We ran optB88-vdW//r²SCAN+rVV10 on the reaction O-H* + MoO2(acac)2 → O-MoO2(acac)* + Hacac (MoO2(acac)2 = bis(acetylacetonato)dioxomolybdenum) at a full inhibitor layer of acetic acid (bound by AcOH + OH* → C2H3O2* + H2O; 5.4 per nm²), less one molecule per cell, on a-Al2O3 (7.2 OH/nm²) (simulation cell cross-section 1.11 nm²) (remark: not checked against measurements; one patch of a glass that a learned potential made; the inhibitors move aside, over an unknown barrier; the reference layer relaxed to a lower form; the slab has a lower form) and found that its ΔE_TS (vs. separated reactants) is 0.99 eV, its reaction barrier from the adsorbed state is 2.44 eV, its reaction energy from the separated reactants to the adsorbed products is 0.88 eV and its reaction energy to the fully separated products, referenced to the separated reactants is -0.20 eV.
When the reaction Ru(cymene)* + H2 → Ru(H2)* + cymene on amorphous MoO3 with 4.1 OH per nm² (a model of molybdenum's native oxide), carrying the product of Ru(cymene)(chd) → Ru(cymene)* + chd (simulation cell cross-section 1.46 nm²) is calculated with r²SCAN+rVV10 (remark: not checked against measurements; a lower path may exist; from a constrained structure, not a true saddle; one patch of a glass that a learned potential made; the precursor's own reaction is doubtful), the ΔE_TS (vs. separated reactants) is 0.90 eV.
We ran r²SCAN+rVV10 on the reaction [O]* + Mo(cht)(CO)3 → [O]Mo(cht)(CO)2* + CO (Mo(cht)(CO)3 = tricarbonyl(cycloheptatriene)molybdenum) at a full inhibitor layer of acetic acid (bound by AcOH → C2H3O* + O* + ½ H2; 3.9 per nm²) on bare Mo(110) (1.54 nm² cell) (remark: not checked against measurements; from a constrained structure, not a true saddle) and found that its ΔE_TS (vs. separated reactants) is 0.40 eV and its reaction barrier from the adsorbed state is 1.23 eV.
When the reaction HfCl4 → HfCl3* + Cl* at a full inhibitor layer of 1,3-diisopropylimidazol-2-ylidene (bound by IiPr → C9H15N2* + ½ H2; 1.9 per nm²) on clean ruthenium (0001) surface (simulation cell cross-section 1.57 nm²) is calculated with rev-vdW-DF2//r²SCAN+rVV10 (remark: not checked against measurements; an unconfirmed saddle; the inhibitors move aside, over an unknown barrier), the ΔE_TS (vs. separated reactants) is 1.06 eV, the reaction barrier from the adsorbed state is 1.48 eV and the shift of the transition-state energy by the inhibitor, inhibited less uninhibited surface, each at its best site is 3.38 eV.
When the reaction HfCl4 → HfCl3* + Cl* at a full inhibitor layer of aniline (bound by aniline → C6H6N* + H*; 3.6 per nm²), less one molecule per cell, on bare CoSi2(111) slab with a Si-Co-Si top trilayer (simulation cell cross-section 1.10 nm²) is calculated with optB88-vdW//r²SCAN+rVV10 (remark: not checked against measurements; an unconfirmed saddle), the ΔE_TS (vs. separated reactants) is -1.04 eV, the reaction barrier from the adsorbed state is 0.15 eV and the shift of the transition-state energy by the inhibitor, inhibited less uninhibited surface, each at its best site is -0.22 eV.
We ran optB88-vdW//r²SCAN+rVV10 on the reaction Ru(EtCp)2 → C14H17Ru* + H* (by C-H scission; Ru(EtCp)2 = bis(ethylcyclopentadienyl)ruthenium) at a full inhibitor layer of (dimethylamino)trimethylsilane (bound by SiMe3(NMe2) → SiC5H14N* + ½ H2; 2.0 per nm²) on bare Rh(111) (0.99 nm² cell) (remark: not checked against measurements; its electronic state is in doubt; r2SCAN+rVV10's magnetism here may be an artefact) and found that its ΔE_TS (vs. separated reactants) is -0.12 eV, its shift of the transition-state energy by the inhibitor, inhibited less uninhibited surface, each at its best site is 1.25 eV and its reaction energy from the separated reactants to the adsorbed products is -0.81 eV.
When the reaction O-H* + GaMe3 → O-GaMe2* + CH4 (GaMe3 = trimethylgallium) at a full inhibitor layer of butanethiol (bound by BuSH + OH* → C4H9S* + H2O; 3.3 per nm²), less one molecule per cell, on a-HfO2 (6.7 OH/nm²) (simulation cell cross-section 1.19 nm²) is calculated with rev-vdW-DF2//r²SCAN+rVV10 (remark: not checked against measurements; one patch of a glass that a learned potential made), the ΔE_TS (vs. separated reactants) is 0.05 eV, the reaction barrier from the adsorbed state is 0.87 eV, the shift of the transition-state energy by the inhibitor, inhibited less uninhibited surface, each at its best site is 0.48 eV, the reaction energy from the separated reactants to the adsorbed products is -0.97 eV and the reaction energy to the fully separated products, referenced to the separated reactants is -0.85 eV.
When the reaction MoCl5 → MoCl4* + Cl* at a full inhibitor layer of 3-hexyne (bound by hexyne + H* → C6H11*; 2.7 per nm²), less one molecule per cell, on model native oxide of W: a-WO3, 4.1 OH nm⁻² (simulation cell cross-section 1.46 nm²) is calculated with HSE06-D3(BJ)//r²SCAN+rVV10 (remark: not checked against measurements; one patch of a glass that a learned potential made), the ΔE_TS (vs. separated reactants) is -0.05 eV, the reaction barrier from the adsorbed state is 0.93 eV, the shift of the transition-state energy by the inhibitor, inhibited less uninhibited surface, each at its best site is 0.90 eV and the reaction energy from the separated reactants to the adsorbed products is -1.07 eV.
We ran r²SCAN+rVV10 on the reaction HfCl4 → HfCl3* + Cl* at a full inhibitor layer of aniline (bound by aniline → aniline*; 1.3 per nm²) on clean iridium (111) surface (simulation cell cross-section 1.59 nm²) (remark: not checked against measurements) and found that its ΔE_TS (vs. separated reactants) is -2.44 eV, its reaction barrier from the adsorbed state is 0.54 eV, its shift of the transition-state energy by the inhibitor, inhibited less uninhibited surface, each at its best site is -0.66 eV and its reaction energy from the separated reactants to the adsorbed products is -2.88 eV.
When the reaction [C4H9O3P]H* + MoO2Cl2 → [C4H9O3P]MoOCl2(OH)* at a full inhibitor layer of butylphosphonic acid (bound by BuPO3H2 → PC4H10O3* + H*; 2.8 per nm²) on wurtzite CoO(0001) with 5.7 bridging OH per nm² (a model of cobalt's native oxide) (1.40 nm² cell) is calculated with HSE06-D3(BJ)//r²SCAN+rVV10 (remark: not checked against measurements), the ΔE_TS (vs. separated reactants) is -0.87 eV and the reaction barrier from the adsorbed state is 0.41 eV.
When the reaction MoOCl(μ-O)* + H2 → MoHCl(OH)(μ-O)* on Si(100)-(2×1), with one H on each dimer atom, carrying the product of Si-H* + MoO2Cl2 → Si-MoO2Cl* + HCl (with one of its O inserted into a bond of the surface) (simulation cell cross-section 1.18 nm²) is calculated with rev-vdW-DF2//r²SCAN+rVV10 (remark: not checked against measurements; a barrierless path may exist; a spin crossing wasn't calculated; a structure isn't fully relaxed; its electronic state is in doubt; the path was followed in a higher electronic state; the precursor's own reaction is doubtful), the ΔE_TS (vs. separated reactants) is 1.00 eV.
We ran rev-vdW-DF2//r²SCAN+rVV10 on the reaction [C4H9S]* + Ru(EtCp)2 → EtCp* + [C4H9S]Ru(EtCp) (Ru(EtCp)2 = bis(ethylcyclopentadienyl)ruthenium) at a full inhibitor layer of butanethiol (bound by BuSH + OH* → C4H9S* + H2O; 5.5 per nm²), less one molecule per cell, on hydroxylated wurtzite ZnO(0001) (5.6 bridging OH/nm²) (simulation cell cross-section 1.44 nm²) (remark: not checked against measurements; from a constrained structure, not a true saddle; the polar slab has an unscreened field) and found that its ΔE_TS (vs. separated reactants) is 5.26 eV and its reaction barrier from the adsorbed state is 5.77 eV.
We ran r²SCAN+rVV10 on the reaction RuCpEt(CO)2 → Ru(C5H5)Et(CO)* + CO* (RuCpEt(CO)2 = dicarbonyl(cyclopentadienyl)(ethyl)ruthenium) at a full inhibitor layer of acetic acid (bound by AcOH → C2H3O2* + ½ H2; 5.6 per nm²) on clean (100) surface of TiN (simulation cell cross-section 1.78 nm²) (remark: not checked against measurements; an unconfirmed saddle) and found that its ΔE_TS (vs. separated reactants) is 1.90 eV, its reaction barrier from the adsorbed state is 2.37 eV and its shift of the transition-state energy by the inhibitor, inhibited less uninhibited surface, each at its best site is 2.52 eV.
When the reaction [C6H6N]* + HfCp2Cl2 → Cl* + [C6H6N]Hf(C5H5)2Cl* (HfCp2Cl2 = dichlorobis(cyclopentadienyl)hafnium) at a full inhibitor layer of aniline (bound by aniline → C6H6N* + ½ H2; 2.7 per nm²) on clean tungsten (110) surface (simulation cell cross-section 1.48 nm²) is calculated with r²SCAN+rVV10 (remark: not checked against measurements; an unconfirmed saddle), the ΔE_TS (vs. separated reactants) is 0.41 eV and the reaction barrier from the adsorbed state is 1.33 eV.
We ran optB88-vdW//r²SCAN+rVV10 on the reaction CoCp2 → C10H9Co* + H* (by C-H scission; CoCp2 = bis(cyclopentadienyl)cobalt) at a full inhibitor layer of acetic acid (bound by AcOH → C2H3O2* + ½ H2; 6.8 per nm²) on clean cobalt (0001) surface (simulation cell cross-section 1.47 nm²) (remark: not checked against measurements; an unconfirmed saddle; its electronic state is in doubt; the inhibitors move aside, over an unknown barrier) and found that its ΔE_TS (vs. separated reactants) is 2.21 eV, its reaction barrier from the adsorbed state is 2.63 eV and its shift of the transition-state energy by the inhibitor, inhibited less uninhibited surface, each at its best site is 3.23 eV.
We ran rev-vdW-DF2//r²SCAN+rVV10 on the reaction O-H* + HfCp(OMe)3 → O-Hf(OMe)3* + CpH (HfCp(OMe)3 = (cyclopentadienyl)trimethoxohafnium) on disordered RuO2 layer on Ru(0001), with 3.8 OH per nm² (a model of ruthenium's native oxide) (1.57 nm² cell) (remark: r2SCAN+rVV10 missed its lab check on barriers; its electronic state is in doubt; one patch of a glass that a learned potential made) and found that its ΔE_TS (vs. separated reactants) is -0.61 eV.